Simulation summary

Mo(110) + 3.6 Cl/nm² (adsorbed on the bare surface), surface unit cell of 0.84 nm²; r2SCAN+rVV10 (remark: from a provisional projection); average Cl–Mo ICOHP of added Cl bonded to 3 Mo: -2.03 eV; ICOBI_avg (Cl–Mo) for added Cl with 3 Cl–Mo bonds: 0.29
gas-phase reaction WCp2H2 + H2O → WCpH2(OH) + CpH; ωB97M-V//PBE0-D3(BJ) (remark: not checked against measurements; the barrier from the reactants' complex may be much higher); enthalpy of activation at 298 K (one step, relative to separated reactants): 179.4 kJ mol⁻¹; ΔG‡ (298 K, 1 bar), one step, relative to separated reactants: 225 kJ mol⁻¹; ΔG‡ (500 K, 1 bar), one step, relative to separated reactants: 256 kJ mol⁻¹; ΔG‡ (700 K, 1 bar), one step, relative to separated reactants: 286 kJ mol⁻¹
InGaZnO4 (amorphous, 6.9 surface OH per nm²), Cl atom (bonded to Ga; accepting an H bond from O; one of 2 alike) of intact adsorbed GaCl3, θ = 0.86 nm⁻²; PBEsol ΔSCF on r2SCAN+rVV10 geometries (remark: its lab check passed, but had no case like this; one small patch, and a learned potential made the glass; the surface is metastable, as it has a lower form; at best metastable, as a reacted form is lower); BE(Cl 2p3/2) relative to E_vac of the surface prior to adsorption (single-line experimental calibration): 204.34 eV
amorphous In-Ga-Zn-O (In:Ga:Zn = 5:1:6), O atom (neighbours Zn at 1.92 Å (which has 4 O), In at 2.15 Å (5 O), In at 2.25 Å (6 O), In at 2.33 Å (6 O)), non-defective cell, melt-quench realization 4, spectrum broadened by 1 eV, photon energies calibrated using the experimental ZnO peak; r2SCAN with a full core hole (remark: not checked against measurements; a learned potential made the glass); σ_peak (O K-edge absorption, 1st of 3 peaks): 1.11 Mb; O K-edge XANES peak height (absolute cross section, 2nd of 3 peaks): 0.87 Mb; photoabsorption cross-section σ at the 3rd of 3 O K-edge peaks: 0.37 Mb
Si0.5Ge0.5(100) with Si–OH and Ge–H on every dimer, alternating sides along the dimer row, C atom (in C6H18HfN3; bonded to 3 H and N; one of 6 alike) of the adsorbed product of the step O-H* + Hf(NMe2)4 → O-Hf(NMe2)3* + HNMe2, θ = 0.82 nm⁻²; r2SCAN ΔSCF on r2SCAN+rVV10 geometries (remark: its lab check passed, but had no case like this; one random arrangement of the alloy; the product may have lower forms); BE(C 1s) relative to E_vac of the surface prior to adsorption (single-line experimental calibration): 290.34 eV
substrate-free ZrO2 film 3 cation layers thick, cut parallel to the (-111) plane of the monoclinic P21/c crystal, 4 O replaced by 2 F apiece on each surface per 44 Å² cell; HSE06 on r2SCAN+rVV10 geometries (remark: not checked against measurements; the k-mesh can miss a band edge); Eea relative to the bulk conduction-band edge (mean of both sides): 5.35 eV
C2/m β-Ga2O3 with 2.5% Sn substitution on the Ga sublattice (9.5×10²⁰ dopants/cm³), periodic supercell, dopant charge state q = 0, site next to 6 O, undoped r2SCAN cell parameters, SOC not included; HSE06 on r2SCAN geometries (remark: not checked against measurements); v_doped/v_undoped (band velocity at the Fermi surface, supercell folding corrected): 1.02; retained spectral weight (unfolded band, Fermi surface): 96 %; Sn character of the band at the Fermi surface: 5.1 %; projected weight of the undoped band on the atom to be replaced, at the Fermi surface: 1.3 %
hydroxylated α-Al2O3(0001), with 15.3 bridging OH per nm², band of the O-H stretch of hydrogen-bonded OH bonded to two Al and Hf (the higher in wavenumber of 2 such; one mode per cell) at the reacting site after the step O-HfCl3* + H2O → O-HfCl2(OH)* + HCl (earlier: HfCl4 binds at O-H and loses Cl as HCl), 1.4 nm² cell; GGA-PBEsol (remark: not checked against measurements; the product may have lower forms; rough, from few k-points); in-plane IR intensity per cell (x + y): 910 km/mol
rupture of the Ge–H bond of the Ge model cluster GeH(GeH3)2–H by HF(aq), reactants plus 2 explicit H2O, etchant conc. 1 M, direct non-adduct route; B3LYP-D4/C-PCM (remark: this method missed its lab check; ωB97M-V's barriers for Ge and SiGe are far above those from measured etch rates); Gibbs energy change at 25 °C on going from the structure at the foot of the ωB97M-V barrier to the one at its top: 154.1 kJ mol⁻¹
low quartz (silicon dioxide), Nb_Si defect, charge -1, spin 1, about C2 symmetry, nucleus: Nb with 4 O at 1.97 to 2.02 Å, part of the defect and with the most spin; HSE (remark: transition-metal guests' couplings missed their lab check; much of the isotropic part may be the PAW potential's error; the PAW potential put a test molecule's isotropic part far off; the orbital term is left out, and may be large); smallest-magnitude principal value of the ⁹³Nb hyperfine tensor: -7.58 MHz; ⁹³Nb principal hyperfine coupling constant of intermediate magnitude: 49.3 MHz; largest-magnitude ⁹³Nb A-tensor eigenvalue: -51.1 MHz; core spin-polarization correction to the Fermi-contact hyperfine parameter a_iso of ⁹³Nb: -42.8 MHz
gas-phase electron-impact dissociative ionization e + CHClI → CHCl⁺ + I + 2e; PBE0-D3(BJ)//ωB97X-D3(BJ) (remark: not checked against measurements); thermochemical threshold at 0 K: 11.65 eV
RhAl in Pm-3m, (211) surface; rev-vdW-DF2 (remark: not checked against measurements); E_surf: 2.26 J/m2